Computed values

Calculations on an interstitial H atom in ErCuS₂ (space group Pnma) with r²SCAN with HSE06 band edges (remark: 4f levels left out) yield a transition level above valence band (+1/-1) of 1.62 eV and a transition level below conduction band (+1/-1) of 1.04 eV.
Calculations on cubic SrVO₃ (space group Pm3̄m) with DFT-r2SCAN yield a formation energy of -3.04 eV/atom.
Calculations on a MgZrZn₃(021) slab (space group Cmcm) (top layer Zn (out of ZrZn), then Zr (out of ZrZn) and Zn) with DFT-r2SCAN yield a work function of 4.37 eV.
With r²SCAN+rVV10 with HSE06 band edges, we obtain for a Sn dopant on a Bi site in tetradymite-type Bi₂TeSe₂ (in the growth that favours it most) (remark: further charges may be stable) a formation energy with Fermi level in mid gap of 0.22 eV.
With DFT-r2SCAN, we obtain for a Zn₄Ta₂O₉(0001) slab (space group P3̄c1) (top layer Zn, then 3 O) an outer atoms move out from slab middle (Zn) of -0.74 Å.
Calculations on a F vacancy defect in SrAgSF (space group P4/nmm) (in the growth that favours it most) with r²SCAN with HSE06 band edges (remark: The perfect crystal gains by a distortion that a defect or a carrier set off in another calculation, so it is probably unstable at 0 K, and these numbers are for the undistorted form) yield a formation energy with Fermi level at valence band top (charge +1) of 0.00 eV and a formation energy with Fermi level at valence band top (charge 0) of 2.30 eV.
With r²SCAN with HSE06 band edges, we obtain for an interstitial Pd atom in β-silicon nitride (in the growth that favours it most) a formation energy with Fermi level at valence band top (charge +2) of 0.71 eV, a formation energy with Fermi level at valence band top (charge +1) of 1.38 eV, a formation energy with Fermi level at valence band top (charge 0) of 3.45 eV, a formation energy with Fermi level at valence band top (charge -1) of 8.38 eV and a formation energy with Fermi level at valence band top (charge -2) of 13.52 eV.
With DFT-r2SCAN, we obtain for a CrNb₃S₆(101̄0) slab (space group P6₃22) (top layer Nb₂S₄, then CrNb₂S₄) a work function of 4.36 eV.
Calculations on a pair made of a N dopant on an O site and an interstitial Cu atom in monoclinic hafnium oxide with DFT-HSE06 yield a binding energy (positive if they attract) (Fermi level at mid-gap) of 0.83 eV and a binding energy (positive if they attract) (between neutral defects) of 4.25 eV.
Calculations on a CuIr₂O₆(101) slab (space group P4₂/mnm) (top layer O, then O and Ir) with DFT-r2SCAN yield a work function of 7.04 eV.
With r²SCAN with HSE06 band edges, we obtain for a S vacancy defect in CuInSiS₄ (space group I4̄) (in the growth that favours it most) a formation energy with Fermi level at valence band top (charge +2) of 0.04 eV, a formation energy with Fermi level at valence band top (charge +1) of 1.45 eV, a formation energy with Fermi level at valence band top (charge 0) of 1.20 eV, a formation energy with Fermi level at valence band top (charge -1) of 3.68 eV and a formation energy with Fermi level at valence band top (charge -2) of 6.46 eV.
Calculations on N on S's site in FeSbS (space group P21/c) with r²SCAN with HSE06 band edges (remark: further charges may be stable) yield an emission width at 300 K (hole capture at charge -1) of 0.24 eV.
With r²SCAN with HSE06 band edges, we obtain for an Al dopant on a Mg site in ordered Mg₀.₅Cd₀.₅SiP₂ (space group I4̄) (in the growth that favours it most) a formation energy with Fermi level in mid gap of 0.12 eV.
With r²SCAN with HSE06 band edges, we obtain for the Ta self-interstitial in baddeleyite-type tantalum oxynitride (in the growth that favours it most) (remark: further charges may be stable) a formation energy with Fermi level at valence band top (charge +5) of -4.67 eV, a formation energy with Fermi level at valence band top (charge +4) of -3.46 eV, a formation energy with Fermi level at valence band top (charge +3) of -1.90 eV, a formation energy with Fermi level at valence band top (charge +2) of 0.22 eV and a formation energy with Fermi level at valence band top (charge +1) of 2.45 eV.
With DFT-HSE06, we obtain for a ZnScInS₄(001) slab (space group Imma) (top layer a half-occupied layer of Zn, then Sc₂S₄, from the bulk band edges) an electron affinity of 4.13 eV.
With DFT-r2SCAN, we obtain for a CaCu₃O₄(111) slab (space group Pm3̄n) (top layer Cu₃O₄, then Ca) a work function of 5.38 eV.
Calculations on a neutral Ge vacancy defect in ordered Ge₀.₅Si₀.₅S₂ (space group I4̄) (Ge-rich) with DFT-r2SCAN yield a change of net moment of 0.0 μB.
Calculations on ordered HgTe₀.₂Se₀.₈ (space group P3m1) with r²SCAN+rVV10 yield a formation energy of -0.20 eV/atom.
With DFT-HSE06, we obtain for the (102) surface of LaBi2O4I (space group P4/mmm) (ending in O over O and LaBi2I, from the bulk band edges) an ionization energy of 6.02 eV.
Calculations on the (021) surface of Ni3Se4O10Cl2 (space group C2/m) (ending in O (out of SeO) over Se (out of SeO) and NiO2Cl, from the bulk band edges) with r²SCAN+U yield an ionization energy of 6.71 eV.
With r²SCAN with HSE06 band edges, we obtain for Mg vacancy in SrMg3TiN4 (space group I41/a) (site 16f at 0.02 0.41 0.56) a zero phonon line (electron capture at charge -1) of 2.51 eV, a relaxation energy (electron capture at charge -1) of 0.36 eV, a mean phonon energy (electron capture at charge -1) of 60 meV, a lower bound on the Huang Rhys factor (electron capture at charge -1) of 5.9, a classical barrier to nonradiative capture (electron capture at charge -1) of 3.23 eV and an emission peak if radiative (electron capture at charge -1) of 2.15 eV.
With DFT-r2SCAN, we obtain for a BaLaBS₄(101̄) slab (space group P2₁/m) (top layer B, then S) a tensile surface stress averaged over directions of 0.8 N/m.
Calculations on the (001) surface of HfNi2Pt (space group P4/mmm) (ending in 2 Ni over HfPt) with DFT-r2SCAN yield a work function of 4.42 eV.
With r²SCAN with HSE06 band edges, we obtain for Dy on Zn's site in Zn2Ti3O8 (space group P4332) (in the growth that favours it most) (remark: further charges may be stable) a formation energy with Fermi level in mid gap of -0.03 eV.
With DFT-r2SCAN, we obtain for a L10 PtZn(101) slab (space group P4/mmm) (top layer PtZn, then PtZn) a tensile surface stress averaged over directions of 3.2 N/m.
With DFT-r2SCAN, we obtain for pyrite-type silicon diphosphide (space group Pa3̄) a formation energy of -0.14 eV/atom.
With DFT-HSE06, we obtain for a Sr₅Ge₂N₆(001) slab (space group C2/c) (top layer Sr, then N, from the bulk band edges) an ionization energy of 2.66 eV.
With r²SCAN with HSE06 band edges, we obtain for Zn vacancy in MgZnSeS (space group R3m) (remark: further charges may be stable) a transition level above valence band (-1/-2) of 1.53 eV and a transition level below conduction band (-1/-2) of 1.49 eV.
With r²SCAN with HSE06 band edges, we obtain for F on O's site in BaZrO3 (space group I4/mcm) (site 4a at 0 0 0.25, in the growth that favours it most) (remark: further charges may be stable) a formation energy with Fermi level in mid gap of -1.37 eV.
With DFT-r2SCAN, we obtain for a neutral Ge vacancy defect in Sc₂GeTe (space group P6₃/mmc) (Ge-rich) a formation energy of 2.46 eV.
Calculations on a Mg dopant on an In site in ScIn(BO₃)₂ (space group R3̄) (in the growth that favours it most) with r²SCAN with HSE06 band edges (remark: further charges may be stable) yield a formation energy with Fermi level at valence band top (charge 0) of 1.60 eV and a formation energy with Fermi level at valence band top (charge -1) of 2.79 eV.
With DFT-r2SCAN, we obtain for a chemically disordered alloy of Ba₀.₉₀₅Sr₀.₀₉₅TiO₃ (space group Pm3̄m) (remark: The cell didn't keep the structure that is given, since the atoms of one kind of site moved 0.14 Å together, so its values are those of a distorted form) a formation energy of -3.41 eV/atom.